Within RPBE//rev-vdW-DF2, the reaction NH3* → NH2* + H* on Mo(110) precovered with 1.1 PhMe per nm² (1.75 nm² cell) (remark: the clean surface's cell may differ in width) is found to have a ΔETS relative to the clean surface (gas-phase reference for both) of 0.10 eV.
Within r²SCAN+rVV10//rev-vdW-DF2, the reaction Ru(hfac)2(CO)2* + O* → Ru(hfac)(CO)2* + CF3C(O)2CHC(CF3)O* on Ru(0001) precovered with 5.0 O per nm² (1.59 nm² cell, hfac: hexafluoroacetylacetonate) (remark: the same calculation in rev-vdW-DF2 missed its lab check on clean surfaces' barriers; only an estimate, as no saddle converged; the clean surface's cell may differ in width; the clean surface's value is doubtful; it binds differently on the clean surface) is found to have a ΔETS relative to the clean surface (gas-phase reference for both) of 2.24 eV.
Within optB88-vdW//rev-vdW-DF2, the reaction CH3OH* → CH3* + OH* on Rh(111) precovered with 1.3 hfac per nm² (1.57 nm² cell, hfac: hexafluoroacetylacetonate) (remark: the same calculation in rev-vdW-DF2 missed its lab check on clean surfaces' barriers; the barrier may be too high, as the path starts above the reactants' lowest state; the clean surface's cell may differ in width) is found to have a ΔETS relative to the clean surface (gas-phase reference for both) of -0.20 eV.
the reaction IrCp(CO)2* → Ir(CO)2* + (Cp)* on Ir(111) precovered with 7.4 O per nm² (1.61 nm² cell) was studied in RPBE//rev-vdW-DF2 (remark: the barrier may be far too high, as the path may not begin at the reactant's lowest pose; DFT didn't follow the whole path; it binds differently on the clean surface), where its ΔETS relative to the clean surface (gas-phase reference for both) equals 2.33 eV.